According to RPBE//rev-vdW-DF2, Mo(NH)(CO)$_2$/β-Mo$_2$N(001) (mixed Mo/N termination) (remark: the same calculation in rev-vdW-DF2 missed its lab check) has a formation energy relative to Mo(s), CH$_4$(g), H$_2$O(g), NH$_3$(g) and H$_2$(g) of 3.79 eV. According to r2SCAN+rVV10, polar o-HfO$_2$ with 6.25% of the cations replaced by Gd and 1.56% of the O sites left vacant as compensation ((001) film, -3% biaxial strain, one Hf$_{30}$Gd$_2$O$_{63}$ SQS) has a Q$_{Bader}$(Gd), mean of 2.19 e, a Q$_{Bader}$(Hf), mean of 2.72 e and a Q$_{Bader}$(O), mean of -1.36 e. According to r2SCAN on r2SCAN+rVV10 geometries, a (0001)-cut slab of B4 (wurtzite, P63mc) ZnO with 7 cationic layers and vacuum on both sides (without adsorbed species) (remark: not checked against measurements; unsure, as the film's gap is nearly or fully closed in r2SCAN+rVV10; includes the effect of the field from its faces' net charge) has a surface excess energy per unit area relative to the parent crystal, averaged over both sides of 1.930 J m-2 and a ΔE vs. bulk WZ (P63mc) of 311.0 meV per cation. At the B2GP-PLYP-D3(BJ)//ωB97X-D3(BJ) level, the fragmentation of an isolated MoCl$_4$(OH) molecule into MoCl$_4$⁻ and OH upon electron attachment (remark: not checked against measurements) shows a 0 K thermochemical threshold energy of -0.05 eV. According to PBEsol on rescaled r2SCAN geometries, an unsupported Ø 1.32 nm nanowire with [100] axial orientation, made of tantalum (Im-3m, no. 229) (25 atoms per unit cell, T = 300 K, transport along the wire axis) (remark: not checked against measurements; functionals differ widely on its moments) has a ballistic conductance of 25.5 G₀, a ballistic conductance per unit cross-sectional area of 1.46 ×10¹⁵ S/m², a ballistic conductance per unit area relative to bulk of 0.792 and a conductivity relative to bulk at the same constant relaxation time of 0.555. According to transition-state theory on rev-vdW-DF2//r2SCAN+rVV10, the reaction SiH(NMe2)3 → Si(NMe2)3* + H* (SiH(NMe2)3 = tris(dimethylamino)silane) at a full inhibitor layer of butanethiol (bound by BuSH → C4H9* + S* + ½ H2; 2.7 per nm²), less one molecule per cell, on W(110) (clean surface) (lateral cell area 1.48 nm², under 10 Pa of gas) (remark: not checked against measurements; the inhibitors move aside, over an unknown barrier; with estimated vibrations) has a decadic logarithm of the reaction probability per incident molecule at 250 °C of 0.0. According to HSE06 ΔSCF on r2SCAN+rVV10 geometries, a C atom (in C2F3O2; bonded to 3 F and C) of the adsorbed product of the step OH* + CF3COOH → O2CCF3* + H2O on hydroxylated monoclinic HfO$_2$(-111) surface (2.3 terminal OH/nm², 2.3 bridging OH/nm²) (surface coverage 0.76 nm⁻²) (remark: its lab check passed, but had no case like this; the product may have lower forms) has an E$_B$(C 1s) (adsorbate-free surface E$_{vac}$ = 0, calibrated to one experimental line) of 297.91 eV. At the r2SCAN + T-matrix level, a Pb atom occupying a Ga lattice site in zinc-blende gallium arsenide (F-43m, no. 216) (charge state +1) (remark: not checked against measurements; the defect's scattering is probably a little low; a weak resonance can come from the cell's size) shows a phonon frequency at the scattering resonance of 1.6 THz. According to PBE0-D3(BJ) on r2SCAN+rVV10 geometries, one CO molecule in BPSG oxide with atomic ratios B/Si = 3/14 and P/Si = 2/14 (simulation cell Si$_{28}$B$_6$P$_4$O$_{75}$) (closest guest–host pair C···O at 2.43 Å, in one cell's bottleneck centred 1.85 Å from the nearest atom of the glass without the guest) (remark: not checked against measurements; the glass is a bond-switching model; what the saddle joins is unconfirmed; the top is approximate, as no saddle converged) has an E$_a$ for permeation (highest transition state on the easiest route through the glass vs. the free gas) of 1.39 eV and a diffusion activation energy E$_D$ (maximum along the most favourable pathway through the glass, measured from the most stable site) of 1.70 eV. At the HISS + transition-state theory with r2SCAN prefactors level, a doubly H-occupied O vacancy in amorphous indium gallium zinc oxide (In:Ga:Zn = 1:4:1) (per-site values, averaged) (remark: a learned potential made the glass; not checked against measurements) shows a log10 of the lowest-barrier reaction rate (per second) from two H on metals to H$_2$ at 100 °C in charge state 0 of -9.1, a log10 of the lowest-barrier reaction rate (per second) from two H on metals to H$_2$ at 250 °C in charge state 0 of -2.7 and a log10 of the lowest-barrier reaction rate (per second) from two H on metals to H$_2$ at 400 °C in charge state 0 of 0.9. According to DFT-r2SCAN, a Zn atom (bonded to 4 O; to 5 O without the defect; 2.32 Å from the defect) at an O vacancy (charge +2; the missing O was bonded to 2 Ga and 2 Zn; nearest metals Ga at 2.1 Å, Zn at 2.2 Å, Zn at 2.3 Å, Ga at 2.3 Å and In at 3.4 Å) in amorphous InGaZnO4 (cooled at 3 K/ps) (remark: not checked against measurements; a learned potential made the glass; without the cell's charged background, about 0.2 eV higher per unit of positive charge; with the core hole its sign may differ) has an initial-state chemical shift of the Zn 1s binding energy from its mean in the defect-free film of 0.41 eV and a defect-induced initial-state shift in the Zn 1s binding energy of the same atom of 0.68 eV. At the LAK on r2SCAN geometries level, a Zn atom (bonded to 4 O; 3.11 Å from the defect) at an O vacancy holding one H (charge -1; as H on metal; the missing O was bonded to 2 Ga and 1 Zn; nearest metals Zn at 1.2 Å, Ga at 1.8 Å, Ga at 2.2 Å, Zn at 3.1 Å and Zn at 3.6 Å) in amorphous oxide with a metal composition of In:Ga:Zn = 1:3:2 (remark: such values missed their lab check; a learned potential made the glass; metals trap two of the electrons, and in HSE06 such forms are almost never as stable as charge +1; includes a lasting rearrangement of the glass) shows a ⁶⁷Zn NMR quadrupolar coupling parameter C_Q of 28.2 MHz. According to TASK on r2SCAN+rVV10 geometries, Nb-doped 2H-MoSe$_2$ (P63/mmc) with 2% of Mo sites substituted (3.2×10²⁰ cm⁻³) (layered bulk, neutral dopants in a periodic supercell, undoped r2SCAN+rVV10 lattice parameters, without SOC) (remark: not checked against measurements) has a ratio of free-hole concentration to dopant concentration of 1. According to transition-state theory on optB88-vdW//r2SCAN+rVV10, the reaction Si-H* + PH3 → Si-PH2* + H2 on silicon (100) surface, 2×1 dimer reconstruction, with one hydrogen atom on each dimer atom (lateral cell area 1.18 nm², under 10 Pa of gas) (remark: r2SCAN+rVV10 missed its lab check on sticking probabilities; with estimated vibrations) has a log10(r$_{net}$ / s⁻¹) per site at 150 °C, competing reactions neglected of -21.2, a log10(r$_{net}$ / s⁻¹) per site at 250 °C, competing reactions neglected of -16.9, a log10(r$_{net}$ / s⁻¹) per site at 350 °C, competing reactions neglected of -13.9 and a log10(r$_{net}$ / s⁻¹) per site at 450 °C, competing reactions neglected of -11.8. According to B2GP-PLYP-D3(BJ)//ωB97X-D3(BJ), the appearance of Cl⁺ from gaseous InFCl under electron impact (co-products: InF + 2 e⁻) (remark: not checked against measurements) has a 0 K thermochemical threshold energy of 14.52 eV. According to ωB97M-V/C-PCM//B3LYP-D4, the wet-etch reaction in which aqueous HF$_2$⁻ breaks the Ge-Ge bond of germanium modeled as a GeH(GeH$_3$)F-GeH$_3$ cluster (3 added explicit waters, c(etchant) = 1 mol/L, along the associative path) (remark: this method missed its lab check; no saddle was found, so a constrained structure stands in for it) has a ΔG$_{TS1}$ relative to the sum of the isolated reactants (Ge–F bond making, T = 25 °C) of 53.9 kJ/mol and a Gibbs free energy of TS2 (Ge–Ge bond cleavage) relative to the separated reactants at 25 °C of 138.3 kJ/mol. At the r2SCAN with spin–orbit coupling + Boltzmann transport with a constant relaxation time level, A15 Mo$_3$Al (Pm-3n, no. 223) (r2SCAN-relaxed structure) (remark: the same calculation in r2SCAN missed its lab check on Hall coefficients for a constant mean free path; the mean Hall coefficient's sign depends on the scattering that is assumed) shows an ordinary R$_H$ (295 K, B → 0) of -0.115 ×10⁻¹⁰ m³/C. According to r2SCAN + Boltzmann transport with a constant mean free path, Hf$_2$Au (I4/mmm, no. 139) (r2SCAN-relaxed structure) (remark: this method missed its lab check) has an ordinary Hall coefficient R$_0$ at 295 K in a weak field parallel to a (negative for electron-like carriers) of 7.41 ×10⁻¹⁰ m³/C, a R$_H$ (ordinary, B → 0, B ∥ c, T = 295 K, negative if electron-like) of 2.74 ×10⁻¹⁰ m³/C and an ordinary ⟨R$_H$⟩ (295 K, B → 0, orientation average) of 5.86 ×10⁻¹⁰ m³/C. According to transition-state theory on rev-vdW-DF2//r2SCAN+rVV10, the reaction Ru(acac)2(CO)2 → Ru(acac)2(CO)* + CO (Ru(acac)2(CO)2 = bis(acetylacetonato)dicarbonylruthenium) at a full inhibitor layer of acetic acid (bound by AcOH + OH* → C2H3O2* + H2O; 3.4 per nm²) on amorphous SiO$_2$ surface bearing 4.1 OH groups per nm² (lateral cell area 1.45 nm², under 10 Pa of gas) (remark: not checked against measurements; an unconfirmed saddle; one patch of a glass that a learned potential made; the slab has a lower form; with estimated vibrations) has a log10 of the reverse rate constant in s⁻¹ at 250 °C of 12.1 and a decadic logarithm of the reaction probability per incident molecule at 250 °C of -21.8. At the r2SCAN on r2SCAN+rVV10 geometries level, substitutional Al on the Hf site paired with one oxygen vacancy at the head-to-tail 90° (011) domain wall in Pca2₁ HfO$_2$ (a twin that exchanges b and c, by the operation (a,c,b), charge +1, defect at (0, 0, 0) and (0.25, -0.25, -0.25) of the non-polar parent's cell, 3-fold O site, one defect per 74 Å² of wall) (remark: not checked against measurements; the periodic cell distorts the wall's potential step; uncorrected for its images' field, which can attract the wall) shows an absolute difference in defect energy between the two domains of 0.001 eV. According to HSE06 on r2SCAN+rVV10 geometries, a 4-layer stack of WS2 in AbA CaC BcB CbC stacking (sites lettered from the bottom, anions in capitals) (remark: not checked against measurements) has a vacuum-aligned VBM at Γ (upper-side vacuum) of -5.520 eV, a projected weight of the highest-energy valence band state on layer 1 from the bottom of 17 %, a projected weight of the highest-energy valence band state on layer 2 from the bottom of 46 %, a projected weight of the highest-energy valence band state on layer 3 from the bottom of 31 %, a projected weight of the highest-energy valence band state on layer 4 from the bottom of 6 % and a CBM energy at the K point referenced to the top-surface vacuum level of -3.804 eV. According to r2SCAN+rVV10, a neutral Ga atom on Si's site in H-covered 4H-SiC(000-1) (0.98 nm² cell) (remark: a state is metallic, and so sensitive to the k-mesh) has a mean length of the Ga atom's bonds to the host (in the second atomic layer) of 2.00 Å, a mean length of the Ga atom's bonds to the host (in the fourth atomic layer) of 2.00 Å and a mean length of the Ga atom's bonds to the host (in the sixth atomic layer) of 2.00 Å. At the r2SCAN+rVV10 level, the reaction O-H* + hexyne → O-(hexyne·H)* (hexyne = 3-hexyne) on model native oxide of W: a-WO$_3$, 4.1 OH nm⁻² (supercell area of 1.46 nm²) (remark: this method missed its lab check on barriers; one patch of a glass that a learned potential made) shows an E$_{TS}$ − E$_{IS}$, with the adsorbed state as initial state (IS) of 1.03 eV and a ΔE‡ relative to the separated reactants of 0.12 eV. At the RPBE//r2SCAN+rVV10 level, the reaction Mn* + 2 Cl* + 2 pyridine(g) → Mn vacancy + MnCl2(py)2(g) (py = pyridine) at a top Mn atom (originally bonded to 5 Cl) on (10-14)-oriented MnCl$_2$ surface (cell area 1.58 nm²) (remark: not checked against measurements) shows an overall reaction energy per removed atom of -0.40 eV.